DFT (PBE) run on InAlN2 [P3m1], -1% biaxial strain in the (11-20) plane finished: strain-induced change in total energy = 2.500 meV/atom, mean biaxial stress (tension positive) = -3.003 GPa
DFT-LDA run on Bi3SbTe6 [R3m], -2% biaxial strain in the (0001) plane finished: strain-induced change in total energy = 5.991 meV/atom, mean biaxial stress (tension positive) = -1.507 GPa
DFT (PBEsol) run on Cs2Ni3P2I2 [Fmm2], +1% biaxial strain in the (100) plane finished: strain-induced change in total energy = 0.370 meV/atom, mean biaxial stress (tension positive) = 0.250 GPa
DFT (PBEsol) run on Cs2AgSbBr6 double perovskite, -2% biaxial strain in the (001) plane finished: strain-induced change in total energy = 5.097 meV/atom, mean biaxial stress (tension positive) = -1.240 GPa
DFT (PBE) run on Y2Sc2InN5 [I4/mmm], -0.5% biaxial strain in the (001) plane finished: strain-induced change in total energy = 0.799 meV/atom, mean biaxial stress (tension positive) = -1.800 GPa
DFT (PBE) run on HfSi2O6 [C222], -0.8% biaxial strain in the (100) plane finished: strain-induced change in total energy = 1.091 meV/atom, mean biaxial stress (tension positive) = -1.141 GPa
PBE+D3(BJ) run on CdHgSe2 [P-4m2], +1% biaxial strain in the (001) plane finished: strain-induced change in total energy = 0.434 meV/atom, mean biaxial stress (tension positive) = 0.301 GPa
Stillinger-Weber (force field) run on HgZnSe2 [P3m1], +2.4% uniaxial strain along [1-100], other dimensions held finished: strain-induced change in total energy = 4.463 meV/atom, σ (uniaxial, tension positive) = 2.329 GPa
PBEsol+D3(BJ) run on CuPt-ordered InAlP2, -4.5% biaxial strain in the (0001) plane finished: strain-induced change in total energy = 49.95 meV/atom, mean biaxial stress (tension positive) = -8.230 GPa
DFT (PBE) run on WSSe, 2D slab, +1.5% uniaxial strain along a shortest lattice vector finished: strain-induced change in total energy = 2.570 meV/atom, σ2D (uniaxial, tensile positive) = 1.784 N/m
rigid-ion Morse (force field) run on MgZnSi2O6 [C2/c], +1.5% shear strain between [100] and [010] finished: strain-induced change in total energy = 0.366 meV/atom, stress in shear = 0.706 GPa
PET-OMAD-S+D3(BJ) (machine-learned potential) run on B6AlSb7 [Cm], +1.2% uniaxial strain along [100] finished: strain-induced change in total energy = 1.068 meV/atom, σ (uniaxial, tension positive) = 1.551 GPa
rigid-ion Morse (force field) run on Ba2SrTi3O9 [Cmmm], +2.4% uniaxial strain along [100] finished: strain-induced change in total energy = 5.076 meV/atom, σ (uniaxial, tension positive) = 5.302 GPa
SevenNet-l3i5 (machine-learned potential) run on SrScIr4 [F-43m], +1.5% biaxial strain in the (001) plane finished: strain-induced change in total energy = 3.241 meV/atom, mean biaxial stress (tension positive) = 1.846 GPa
DFT (PBE) run on Al2PAs [P-4m2], +4.5% shear strain between [001] and [110] finished: strain-induced change in total energy = 7.790 meV/atom, stress in shear = 2.504 GPa
PET-MAD-S 1.6 (machine-learned potential) run on BaSrTiHfO6 [I-4], +2% biaxial strain in the (110) plane, other dimensions held finished: strain-induced change in total energy = 12.30 meV/atom, mean biaxial stress (tension positive) = 6.757 GPa
SevenNet-l3i5 (machine-learned potential) run on VNiP [F-43m], +2.4% shear strain between [001] and [110] finished: strain-induced change in total energy = -0.271 meV/atom, stress in shear = -0.275 GPa
PET-MAD-S 1.6 (machine-learned potential) run on AgCuAl2 [R3m], +2% biaxial strain in the (11-20) plane finished: strain-induced change in total energy = 5.899 meV/atom, mean biaxial stress (tension positive) = 3.119 GPa
rev-vdW-DF2 run on WMoSTe3 [P3m1], -1% biaxial strain in the (0001) plane finished: strain-induced change in total energy = 2.770 meV/atom, mean biaxial stress (tension positive) = -1.855 GPa
rSCAN run on PbSn4Te5 [I4/mmm], +2% uniaxial strain along [100] finished: strain-induced change in total energy = 2.308 meV/atom, σ (uniaxial, tension positive) = 1.102 GPa
DFT (PBEsol) run on LiZnPS4 [I-4], -4.5% biaxial strain in the (001) plane, other dimensions held finished: strain-induced change in total energy = 19.80 meV/atom, mean biaxial stress (tension positive) = -3.600 GPa
PET-OMat-S+D3(BJ) (machine-learned potential) run on WMoO4 [P-6m2], -2% biaxial strain in the (0001) plane finished: strain-induced change in total energy = 21.91 meV/atom, mean biaxial stress (tension positive) = -15.58 GPa
PET-OMAD-S (machine-learned potential) run on Hf2TiN3 [P-3m1], +4.5% biaxial strain in the (0001) plane, other dimensions held finished: strain-induced change in total energy = 68.39 meV/atom, mean biaxial stress (tension positive) = 21.12 GPa
MACE-MPA-0 (machine-learned potential) run on Ni3Cu3Sn2 [Pmm2], +1% uniaxial strain along [001], other dimensions held finished: strain-induced change in total energy = 0.797 meV/atom, σ (uniaxial, tension positive) = 1.862 GPa